Simulation summary

LC-ωPBE predicts that a Ge dangling bond bonded to two Si atoms and one Ge atom near the interface between SiO$_{2}$ and fully relaxed Si$_{0.75}$Ge$_{0.25}$(001) (0.9 Å into the Si0.75Ge0.25 from interface 1, total charge 0, reaction: Ge• + HCl → Ge-Cl + H) (remark: one path at one site in one model; the released atom ends up bonded, not free; an end point may not be fully relaxed; the path dips below its end; the products have a lower arrangement; not checked against measurements) has a ΔE$_{FS}$ vs. DB⁰ + HCl(g) of 0.88 eV.